{"compound": "GaNbO4 (gallium niobium oxide)", "space_group": "I-4", "method": "r2SCAN+rVV10", "quadrupole coupling size (Nb) [MHz]": 4.00, "highest NQR line (Nb) [MHz]": 0.666, "field gradient Vzz (O) [×10²¹ V/m²]": 5.93, "field gradient's asymmetry (O)": 0.09, "quadrupole coupling size (O) [MHz]": 3.67, "highest NQR line (O) [MHz]": 1.10}
{"compound": "Sc3RhGa3Ge2 (scandium rhodium gallium germanide)", "space_group": "P-62m", "method": "r²SCAN", "quadrupole coupling size (Ge) [MHz]": 39.7, "highest NQR line (Ge) [MHz]": 6.61}
{"compound": "RbCuCl3 (rubidium copper chloride)", "space_group": "Pbcn", "method": "r2SCAN+U+rVV10", "quadrupole coupling size (Cu) [MHz]": 83.9, "highest NQR line (Cu) [MHz]": 42.6}
{"compound": "K2NaPuF6", "space_group": "P21/c", "method": "r2SCAN+U", "quadrupole coupling size (Na) [MHz]": 0.770, "highest NQR line (Na) [MHz]": 0.390}
{"compound": "Ba2ScAlSe5 (barium scandium aluminum selenide)", "space_group": "Cmc21", "method": "r2SCAN+rVV10", "quadrupole coupling size (Al) [MHz]": 4.90, "highest NQR line (Al) [MHz]": 1.38}
{"compound": "Ni2S (nickel sulfide)", "space_group": "C2/c", "method": "r²SCAN", "quadrupole coupling size (S) [MHz]": 1.93, "highest NQR line (S) [MHz]": 1.03}
{"compound": "ScCrF5 (scandium chromium fluoride)", "space_group": "P21/c", "method": "r2SCAN+U", "quadrupole coupling size (Cr) [MHz]": 4.54, "highest NQR line (Cr) [MHz]": 2.38}
{"compound": "Pd-Cu-Zn compound Pd6Cu2Zn", "space_group": "Fmmm", "method": "r²SCAN", "quadrupole coupling size (Zn) [MHz]": 3.30, "highest NQR line (Zn) [MHz]": 0.988}
{"compound": "HfTa2Se6 (hafnium tantalum selenide)", "space_group": "C2/m", "method": "r2SCAN+rVV10", "quadrupole coupling size (Ta) [MHz]": 1175, "highest NQR line (Ta) [MHz]": 248}
{"compound": "CaLa2P", "space_group": "R-3m", "method": "r2SCAN+rVV10", "quadrupole coupling size (La) [MHz]": 21.2, "highest NQR line (La) [MHz]": 4.54, "field gradient Vzz (P) [×10²¹ V/m²]": 0.40, "field gradient's asymmetry (P)": 0.00}
{"compound": "Sr2MgNiIn6", "space_group": "P-3m1", "method": "r²SCAN", "quadrupole coupling size (Mg) [MHz]": 2.40, "highest NQR line (Mg) [MHz]": 0.719, "field gradient Vzz (Ni) [×10²¹ V/m²]": 0.13, "field gradient's asymmetry (Ni)": 0.00, "quadrupole coupling size (Ni) [MHz]": 0.499, "highest NQR line (Ni) [MHz]": 0.250}
{"compound": "Cs2MgVCl6", "space_group": "P-3m1", "method": "r2SCAN+U+rVV10", "quadrupole coupling size (Mg) [MHz]": 1.28, "highest NQR line (Mg) [MHz]": 0.384, "field gradient Vzz (V) [×10²¹ V/m²]": -0.164, "field gradient's asymmetry (V)": 0.02, "quadrupole coupling size (V) [MHz]": 0.206, "highest NQR line (V) [MHz]": 0.044}
{"compound": "Li2ZnW2O8", "space_group": "P-1", "method": "r²SCAN", "quadrupole coupling size (Zn) [MHz]": 10.3, "highest NQR line (Zn) [MHz]": 2.88, "field gradient Vzz (W) [×10²¹ V/m²]": 25.3, "field gradient's asymmetry (W)": 0.49}
{"compound": "KLiHfTe3", "space_group": "P21/m", "method": "r2SCAN+rVV10", "quadrupole coupling size (Li) [MHz]": 0.021, "highest NQR line (Li) [MHz]": 0.010, "field gradient Vzz (Hf) [×10²¹ V/m²]": -8.24, "field gradient's asymmetry (Hf)": 0.07, "quadrupole coupling size (Hf) [MHz]": 672, "highest NQR line (Hf) [MHz]": 144}
{"compound": "Zr5Ge2Bi2", "space_group": "Cmce", "method": "r²SCAN", "quadrupole coupling size (Bi) [MHz]": 185, "highest NQR line (Bi) [MHz]": 30.4}
{"compound": "MnSbSe2Cl", "space_group": "C2/m", "method": "r2SCAN+rVV10", "quadrupole coupling size (Cl) [MHz]": 12.0, "highest NQR line (Cl) [MHz]": 6.56}
{"compound": "Fe3GaB (iron gallium boride)", "space_group": "C2/m", "method": "r²SCAN", "quadrupole coupling size (B) [MHz]": 0.130, "highest NQR line (B) [MHz]": 0.071}
{"compound": "Ba2LaUO6 (barium lanthanum uranium oxide)", "space_group": "I4/m", "method": "r2SCAN+U", "quadrupole coupling size (La) [MHz]": 8.43, "highest NQR line (La) [MHz]": 1.81}
{"compound": "Cr-Mn-Ga compound Cr2Mn3Ga", "space_group": "P4/mmm", "method": "r²SCAN", "quadrupole coupling size (Ga) [MHz]": 13.9, "highest NQR line (Ga) [MHz]": 6.97}
{"compound": "Y3Ge2S", "space_group": "Immm", "method": "r²SCAN", "quadrupole coupling size (S) [MHz]": 0.603, "highest NQR line (S) [MHz]": 0.304}
{"compound": "ScBr2Cl", "space_group": "C2/m", "method": "r2SCAN+rVV10", "quadrupole coupling size (Br) [MHz]": 94.8, "highest NQR line (Br) [MHz]": 47.7, "field gradient Vzz (Cl) [×10²¹ V/m²]": -5.50, "field gradient's asymmetry (Cl)": 0.37, "quadrupole coupling size (Cl) [MHz]": 10.9, "highest NQR line (Cl) [MHz]": 5.56}
{"compound": "CrSbO4", "space_group": "I41md", "method": "r2SCAN+U", "quadrupole coupling size (Sb) [MHz]": 82.6, "highest NQR line (Sb) [MHz]": 22.1}
{"compound": "fergusonite GdNbO4", "method": "r²SCAN", "quadrupole coupling size (Nb) [MHz]": 78.8, "highest NQR line (Nb) [MHz]": 13.0}
{"compound": "NaBi(SO4)2", "space_group": "P21/m", "method": "r²SCAN", "quadrupole coupling size (Bi) [MHz]": 97.5, "highest NQR line (Bi) [MHz]": 14.9}
{"compound": "Sc-Cr-Co compound Sc2CrCo3", "space_group": "P63/mmc", "method": "r²SCAN", "quadrupole coupling size (Cr) [MHz]": 19.1, "highest NQR line (Cr) [MHz]": 9.54, "field gradient Vzz (Co) [×10²¹ V/m²]": -1.11, "field gradient's asymmetry (Co)": 0.75, "quadrupole coupling size (Co) [MHz]": 11.3, "highest NQR line (Co) [MHz]": 2.27}
{"compound": "K2CaZn2Se4 (potassium calcium zinc selenide)", "space_group": "C2/m", "method": "r2SCAN+rVV10", "quadrupole coupling size (Ca) [MHz]": 3.31, "highest NQR line (Ca) [MHz]": 0.709, "field gradient Vzz (Zn) [×10²¹ V/m²]": -3.65, "field gradient's asymmetry (Zn)": 0.32, "quadrupole coupling size (Zn) [MHz]": 10.8, "highest NQR line (Zn) [MHz]": 3.16}
{"compound": "Bi2CuMnSe5", "space_group": "Cmc21", "method": "r2SCAN+rVV10", "quadrupole coupling size (Mn) [MHz]": 7.52, "highest NQR line (Mn) [MHz]": 2.25}
{"compound": "SrLaCuS3 (strontium lanthanum copper sulfide)", "space_group": "Cmcm", "method": "r²SCAN", "quadrupole coupling size (La) [MHz]": 23.9, "highest NQR line (La) [MHz]": 5.11, "field gradient Vzz (Cu) [×10²¹ V/m²]": -1.49, "field gradient's asymmetry (Cu)": 0.40, "quadrupole coupling size (Cu) [MHz]": 7.93, "highest NQR line (Cu) [MHz]": 4.07}
{"compound": "MgCoNi", "space_group": "Imma", "method": "r²SCAN", "quadrupole coupling size (Co) [MHz]": 51.1, "highest NQR line (Co) [MHz]": 10.8, "field gradient Vzz (Ni) [×10²¹ V/m²]": 3.79, "field gradient's asymmetry (Ni)": 0.59, "quadrupole coupling size (Ni) [MHz]": 14.9, "highest NQR line (Ni) [MHz]": 7.84}
{"compound": "La2NiHfS5", "space_group": "Cmc21", "method": "r²SCAN", "quadrupole coupling size (Hf) [MHz]": 1301, "highest NQR line (Hf) [MHz]": 262}
{"compound": "MgAl2Se2S2", "space_group": "R-3m", "method": "r2SCAN+rVV10", "quadrupole coupling size (Al) [MHz]": 10.0, "highest NQR line (Al) [MHz]": 3.01, "field gradient Vzz (Se) [×10²¹ V/m²]": -12.5, "field gradient's asymmetry (Se)": 0.00, "field gradient Vzz (S) [×10²¹ V/m²]": 7.18, "field gradient's asymmetry (S)": 0.00}
{"compound": "Zr3NiRhAuZn3", "space_group": "P-6", "method": "r²SCAN", "quadrupole coupling size (Zn) [MHz]": 7.60, "highest NQR line (Zn) [MHz]": 2.03}